compound; space group; case; theory; remark; result
orthorhombic HfO₂; Pca2₁; F_{O}–F_{O} center, charge +1, spin 1/2, on the O site with 3 Hf at a mean 2.10 Å and the O site with 3 Hf at a mean 2.10 Å, about C1 symmetry, nucleus: F with 3 Hf at 2.17 to 2.34 Å, part of the defect, 2.17 Å from the atom with the most spin; DD-PBE0 on HSE06 geometries; "this charge is never the stable one; the electron may be partly the host's own"; "Fermi contact hyperfine constant for ¹⁹F 12.3 MHz; anisotropic hf coupling A_aniso of ¹⁹F (A∥ = A_iso + 2A_aniso) 4.74 MHz; ∫(ρ↑ − ρ↓) dV over the atom's Voronoi cell 0.008 electrons"
α-Al₂O₃; R-3c; C_{O}–F_{O} center, charge +1, spin 1, about C1 symmetry, nucleus: F with 2 Al at 1.87 to 1.97 Å, part of the defect, 2.74 Å from the atom with the most spin; HSE06 hybrid DFT; "the ground state is unsure; in a test radical the isotropic part was over 25% off the all-electron value"; "Fermi contact hyperfine constant for ¹⁹F 1.74 MHz; anisotropic hf coupling A_aniso of ¹⁹F (A∥ = A_iso + 2A_aniso) 5.36 MHz"